Calculated properties

rev-vdW-DF2//r²SCAN+rVV10 gives the removal of one surface atom as CuCl2(g) on initially bare Cu(110), after adsorbing 11.2 Cl per nm² (0.72 nm² cell) (remark: not checked against measurements; a rebuilt layer, which a real surface needn't reach; an upper bound) an energy required for removal at the least strongly held site found, any ligands being taken from the surface of 1.14 eV.

r²SCAN+rVV10 gives the removal of one surface atom as PF3(g) on clean InP(110) surface after uptake of 12.2 F atoms/nm² (1.47 nm² cell) (remark: not checked against measurements; a rebuilt layer, which a real surface needn't reach; an upper bound) an energy required for removal at the least strongly held site found, any ligands being taken from the surface of 2.22 eV.

r²SCAN+rVV10 gives the removal of one surface atom as Al(g) on initially bare Al(110), after adsorbing 8.9 N per nm² (0.90 nm² cell) (remark: not checked against measurements; a rebuilt layer, which a real surface needn't reach; an upper bound) an energy required for removal at the least strongly held site found, any ligands being taken from the surface of 4.08 eV.

rev-vdW-DF2//r²SCAN+rVV10 gives the removal of one surface atom as HfF4(g) on m-HfO2(-111) with 2.3 terminal and 2.3 bridging OH nm⁻², after F substitution of 4.6 OH nm⁻² (1.31 nm² cell) (remark: not checked against measurements; an upper bound) an energy required for removal at the least strongly held site found, any ligands being taken from the surface of 7.66 eV.

RPBE//r²SCAN+rVV10 gives the removal of one surface atom as MgCl2(g) on surface obtained from hydroxylated MgO(111) (13.1 bridging OH per nm²) by 3.3 OH-to-Cl substitutions per nm² (0.92 nm² cell) (remark: not checked against measurements; an upper bound) an energy required for removal at the least strongly held site found, any ligands being taken from the surface of 3.35 eV.

HSE06//r²SCAN+rVV10 gives the removal of one surface atom as H2O(g) on restructured surface of fluorine-containing amorphous SiO2 following uptake of 1.4 HF per nm² (1.45 nm² cell) (remark: not checked against measurements; a rebuilt layer, which a real surface needn't reach; an upper bound; one patch of a glass that a learned potential made) an energy required for removal at the least strongly held site found, any ligands being taken from the surface of 5.88 eV.

r²SCAN+rVV10 gives the removal of one surface atom as SCl2(g) on monolayer MoS2 + 8.6 Cl/nm² adsorbed (1.40 nm² cell) (remark: not checked against measurements; a rebuilt layer, which a real surface needn't reach; an upper bound; its electronic state is in doubt) an energy required for removal at the least strongly held site found, any ligands being taken from the surface of 1.98 eV.

RPBE//r²SCAN+rVV10 predicts that the removal of one surface atom as SiF4(g) on F/NH-terminated β-Si3N4(0001) (6.0 F/nm², 6.0 NH/nm²) after adsorption of 1.3 HF/nm² (1.50 nm² cell) (remark: not checked against measurements; a rebuilt layer, which a real surface needn't reach; an upper bound) has an energy required for removal at the least strongly held site found, any ligands being taken from the surface of 3.11 eV.

rev-vdW-DF2//r²SCAN+rVV10 predicts that the removal of one surface atom as ZrF4(g) on hydroxylated m-ZrO2(-111) (4.5 bridging OH/nm²) after adsorption of 4.5 HF/nm² (1.33 nm² cell) (remark: not checked against measurements; a rebuilt layer, which a real surface needn't reach; an upper bound) has an energy required for removal at the least strongly held site found, any ligands being taken from the surface of 5.80 eV.

RPBE//r²SCAN+rVV10 predicts that the removal of one surface atom as MoF6(g) on Mo(100) + 30.3 F/nm² (adsorbed on the bare surface) (0.79 nm² cell) (remark: not checked against measurements; a rebuilt layer, which a real surface needn't reach; an upper bound; its electronic state is in doubt; r2SCAN+rVV10's magnetism here may be an artefact) has an energy required for removal at the least strongly held site found, any ligands being taken from the surface of 0.89 eV.

rev-vdW-DF2//r²SCAN+rVV10 gives the removal of one surface atom as Au(g) on bare Au(100) (1.34 nm² cell) (remark: not checked against measurements; an upper bound) an energy required for removal at the least strongly held site found, any ligands being taken from the surface of 3.81 eV.

HSE06//r²SCAN+rVV10 gives the removal of one surface atom as NH3(g) on OH/H2O-terminated GaN(0001) (3:1, one ligand on every top Ga) after HF adsorption at 1.0 nm⁻² (1.05 nm² cell) (remark: not checked against measurements; an upper bound; the polar slab has an unscreened field; the starting surface has a lower form) an energy required for removal at the least strongly held site found, any ligands being taken from the surface of 1.43 eV.

HSE06//r²SCAN+rVV10 predicts that the removal of one surface atom as InF3(g) on (111) surface of cubic bixbyite In2O3, initially clean, following adsorption of 5.1 HF nm⁻² (1.78 nm² cell) (remark: not checked against measurements; a rebuilt layer, which a real surface needn't reach; an upper bound) has an energy required for removal at the least strongly held site found, any ligands being taken from the surface of 3.72 eV.

r²SCAN+rVV10 gives the removal of one surface atom as Si(g) on bare Si(111), with adatoms and rest atoms (2×2) (1.53 nm² cell) (remark: not checked against measurements; an upper bound) an energy required for removal at the least strongly held site found, any ligands being taken from the surface of 5.23 eV.

r²SCAN+rVV10 predicts that the removal of one surface atom as AlCl3(g) on otherwise bare amorphous Al2O3 slab carrying 7.2 adsorbed HCl per nm² (1.11 nm² cell) (remark: not checked against measurements; a rebuilt layer, which a real surface needn't reach; an upper bound; one patch of a glass that a learned potential made) has an energy required for removal at the least strongly held site found, any ligands being taken from the surface of 2.20 eV.

HSE06//r²SCAN+rVV10 gives the removal of one surface atom as AlF3(g) on AlN(10-10), with one OH on each top Al and one H on each top N, after replacing 4.3 OH per nm² by F (0.93 nm² cell) (remark: not checked against measurements; an upper bound; the starting surface has a lower form) an energy required for removal at the least strongly held site found, any ligands being taken from the surface of 6.76 eV.

r²SCAN+rVV10 gives the removal of one surface atom as GeBr(g) on originally adsorbate-free Ge(100) with buckled dimer rows in p(2×2) order, with 0.8 HBr nm⁻² added by adsorption (1.28 nm² cell) (remark: not checked against measurements; an upper bound) an energy required for removal at the least strongly held site found, any ligands being taken from the surface of 4.92 eV.

HSE06//r²SCAN+rVV10 gives the removal of one surface atom as GaCl3(g) on hydroxylated β-Ga2O3(010) (initially 5.8 terminal and 5.8 bridging OH/nm²) with 8.7 OH/nm² replaced by Cl (1.37 nm² cell) (remark: not checked against measurements; a rebuilt layer, which a real surface needn't reach; an upper bound) an energy required for removal at the least strongly held site found, any ligands being taken from the surface of 0.80 eV.

rev-vdW-DF2//r²SCAN+rVV10 gives the removal of one surface atom as TiCl4(g) on TiO2(110) (rutile, initially clean) + 7.8 HCl(ads) per nm² (1.15 nm² cell) (remark: not checked against measurements; a rebuilt layer, which a real surface needn't reach; an upper bound; sensitive to the slab's thickness) an energy required for removal at the least strongly held site found, any ligands being taken from the surface of 1.13 eV.

RPBE//r²SCAN+rVV10 predicts that the removal of one surface atom as SiF3(g) on initially bare Si0.5Ge0.5(100), with buckled dimers (p(2×2)), after adsorbing 16.3 F per nm² (1.23 nm² cell) (remark: not checked against measurements; a rebuilt layer, which a real surface needn't reach; an upper bound; one random arrangement of the alloy) has an energy required for removal at the least strongly held site found, any ligands being taken from the surface of 2.07 eV.

r²SCAN+rVV10 predicts that the removal of one surface atom as RuOF4(g) on (2×2)-O/Ru(0001) (1/4 ML O, hcp) with an additional 23.8 F nm⁻² adsorbed (1.01 nm² cell) (remark: not checked against measurements; a rebuilt layer, which a real surface needn't reach; an upper bound) has an energy required for removal at the least strongly held site found, any ligands being taken from the surface of 4.01 eV.

rev-vdW-DF2//r²SCAN+rVV10 gives the removal of one surface atom as SiO(g) on 4H-SiC(0001), with one H on each top Si atom, after adsorbing 6.1 O per nm² (0.98 nm² cell) (remark: not checked against measurements; a rebuilt layer, which a real surface needn't reach; an upper bound; on the hexagonally stacked one of this polytype's two terraces; this coverage is unstable against its neighbours, or a lower structure was missed) an energy required for removal at the least strongly held site found, any ligands being taken from the surface of 9.00 eV.

r²SCAN+rVV10 predicts that the removal of one surface atom as TiF4(g) on clean TiN(100) surface after uptake of 11.2 F atoms/nm² (0.71 nm² cell) (remark: not checked against measurements; an upper bound; the slab may be too thin) has an energy required for removal at the least strongly held site found, any ligands being taken from the surface of 3.26 eV.

rev-vdW-DF2//r²SCAN+rVV10 predicts that the removal of one surface atom as ZnF2(g) on F-substituted, initially bare wurtzite ZnO(10-10) (0.7 O nm⁻² removed, 2 F added per O removed) (1.34 nm² cell) (remark: not checked against measurements; an upper bound) has an energy required for removal at the least strongly held site found, any ligands being taken from the surface of 3.58 eV.

RPBE//r²SCAN+rVV10 gives the removal of one surface atom as NiO(g) on initially bare NiAl(110), after adsorbing 26.0 O per nm² (0.92 nm² cell) (remark: not checked against measurements; a rebuilt layer, which a real surface needn't reach; an upper bound) an energy required for removal at the least strongly held site found, any ligands being taken from the surface of 5.83 eV.

RPBE//r²SCAN+rVV10 gives the removal of one surface atom as GaF3(g) on initially bare amorphous InGaZnO4, after adsorbing 6.0 HF per nm² (1.16 nm² cell) (remark: not checked against measurements; a rebuilt layer, which a real surface needn't reach; an upper bound; one patch of a glass that a learned potential made) an energy required for removal at the least strongly held site found, any ligands being taken from the surface of 2.61 eV.

r²SCAN+rVV10 predicts that the removal of one surface atom as PtCl2(g) on Pt(110) + 4.6 Cl/nm² (adsorbed on the bare surface) (0.87 nm² cell) (remark: not checked against measurements; an upper bound; its electronic state is in doubt; r2SCAN+rVV10's magnetism here may be an artefact) has an energy required for removal at the least strongly held site found, any ligands being taken from the surface of 5.31 eV.